Simulation summary

## Nb–Pt pair (neutral atoms, isolated), lowest electronic state found, classical scattering by the repulsive part of the potential, Nb striking Pt at rest, by laboratory energy
scalar-relativistic r2SCAN results
remark: not checked against measurements
nuclear stopping cross section per target atom at a projectile energy of 148 eV: 318 eV Å²
nuclear stopping cross section per target atom at a projectile energy of 443 eV: 645 eV Å²
nuclear stopping cross section per target atom at a projectile energy of 1476 eV: 1280 eV Å²
nuclear stopping cross section per target atom at a projectile energy of 4429 eV: 2140 eV Å²

## F–Os pair (neutral atoms, isolated), lowest electronic state found, classical scattering by the repulsive part of the potential, Os striking F at rest, by laboratory energy
scalar-relativistic r2SCAN results
remark: not checked against measurements
nuclear stopping cross section per target atom at a projectile energy of 1101 eV: 536 eV Å²
nuclear stopping cross section per target atom at a projectile energy of 3304 eV: 1000 eV Å²
nuclear stopping cross section per target atom at a projectile energy of 11013 eV: 1800 eV Å²
nuclear stopping cross section per target atom at a projectile energy of 33039 eV: 2670 eV Å²

## Cd–Lu pair (neutral atoms, isolated), lowest electronic state found, classical scattering by the repulsive part of the potential, Lu striking Cd at rest, by laboratory energy
scalar-relativistic r2SCAN results
remark: not checked against measurements
nuclear stopping cross section per target atom at a projectile energy of 256 eV: 636 eV Å²
nuclear stopping cross section per target atom at a projectile energy of 767 eV: 1230 eV Å²
nuclear stopping cross section per target atom at a projectile energy of 2556 eV: 2380 eV Å²
nuclear stopping cross section per target atom at a projectile energy of 7669 eV: 4050 eV Å²

## an isolated pair of neutral Ti and W atoms, lowest electronic state found, classical scattering by the repulsive part of the potential, W striking Ti at rest, by laboratory energy
scalar-relativistic r2SCAN results
remark: not checked against measurements
nuclear stopping cross section per target atom at a projectile energy of 484 eV: 618 eV Å²
nuclear stopping cross section per target atom at a projectile energy of 1452 eV: 1220 eV Å²
nuclear stopping cross section per target atom at a projectile energy of 4841 eV: 2350 eV Å²
nuclear stopping cross section per target atom at a projectile energy of 14522 eV: 3790 eV Å²

## H–Mg pair (neutral atoms, isolated), lowest electronic state found, classical scattering by the repulsive part of the potential, Mg striking H at rest, by laboratory energy
scalar-relativistic r2SCAN results
remark: not checked against measurements
nuclear stopping cross section per target atom at a projectile energy of 2511 eV: 108 eV Å²
nuclear stopping cross section per target atom at a projectile energy of 7534 eV: 118 eV Å²
nuclear stopping cross section per target atom at a projectile energy of 25112 eV: 111 eV Å²

## Mn–Au pair (neutral atoms, isolated), lowest electronic state found, classical scattering by the repulsive part of the potential, Au striking Mn at rest, by laboratory energy
scalar-relativistic r2SCAN results
remark: not checked against measurements
nuclear stopping cross section per target atom at a projectile energy of 459 eV: 687 eV Å²
nuclear stopping cross section per target atom at a projectile energy of 1376 eV: 1310 eV Å²
nuclear stopping cross section per target atom at a projectile energy of 4585 eV: 2490 eV Å²
nuclear stopping cross section per target atom at a projectile energy of 13756 eV: 4130 eV Å²

## an isolated pair of neutral Fe and Kr atoms, lowest electronic state found, classical scattering by the repulsive part of the potential, Kr striking Fe at rest, by laboratory energy
scalar-relativistic r2SCAN results
remark: not checked against measurements
nuclear stopping cross section per target atom at a projectile energy of 250 eV: 461 eV Å²
nuclear stopping cross section per target atom at a projectile energy of 750 eV: 857 eV Å²
nuclear stopping cross section per target atom at a projectile energy of 2501 eV: 1550 eV Å²
nuclear stopping cross section per target atom at a projectile energy of 7502 eV: 2340 eV Å²

## Be–Tc pair (neutral atoms, isolated), lowest electronic state found, classical scattering by the repulsive part of the potential, Be striking Tc at rest, by laboratory energy
scalar-relativistic r2SCAN results
remark: not checked against measurements
nuclear stopping cross section per target atom at a projectile energy of 109 eV: 36.6 eV Å²
nuclear stopping cross section per target atom at a projectile energy of 328 eV: 60.4 eV Å²
nuclear stopping cross section per target atom at a projectile energy of 1092 eV: 89.9 eV Å²
nuclear stopping cross section per target atom at a projectile energy of 3276 eV: 111 eV Å²

## Na–Kr pair (neutral atoms, isolated), lowest electronic state found, classical scattering by the repulsive part of the potential, Kr striking Na at rest, by laboratory energy
scalar-relativistic r2SCAN results
remark: not checked against measurements
nuclear stopping cross section per target atom at a projectile energy of 465 eV: 525 eV Å²
nuclear stopping cross section per target atom at a projectile energy of 1394 eV: 869 eV Å²
nuclear stopping cross section per target atom at a projectile energy of 4645 eV: 1420 eV Å²
nuclear stopping cross section per target atom at a projectile energy of 13935 eV: 1920 eV Å²

## W–Ir pair (neutral atoms, isolated), lowest electronic state found, classical scattering by the repulsive part of the potential, Ir striking W at rest, by laboratory energy
scalar-relativistic r2SCAN results
remark: not checked against measurements
nuclear stopping cross section per target atom at a projectile energy of 205 eV: 523 eV Å²
nuclear stopping cross section per target atom at a projectile energy of 614 eV: 1090 eV Å²
nuclear stopping cross section per target atom at a projectile energy of 2046 eV: 2220 eV Å²
nuclear stopping cross section per target atom at a projectile energy of 6137 eV: 3950 eV Å²

## O–Sn pair (neutral atoms, isolated), lowest electronic state found, classical scattering by the repulsive part of the potential, Sn striking O at rest, by laboratory energy
scalar-relativistic r2SCAN results
remark: not checked against measurements
nuclear stopping cross section per target atom at a projectile energy of 842 eV: 541 eV Å²
nuclear stopping cross section per target atom at a projectile energy of 2526 eV: 951 eV Å²
nuclear stopping cross section per target atom at a projectile energy of 8420 eV: 1570 eV Å²
nuclear stopping cross section per target atom at a projectile energy of 25260 eV: 2140 eV Å²

## an isolated pair of neutral Ar and Fe atoms, lowest electronic state found, classical scattering by the repulsive part of the potential, Fe striking Ar at rest, by laboratory energy
scalar-relativistic r2SCAN results
remark: not checked against measurements
nuclear stopping cross section per target atom at a projectile energy of 240 eV: 362 eV Å²
nuclear stopping cross section per target atom at a projectile energy of 719 eV: 632 eV Å²
nuclear stopping cross section per target atom at a projectile energy of 2398 eV: 1110 eV Å²
nuclear stopping cross section per target atom at a projectile energy of 7194 eV: 1570 eV Å²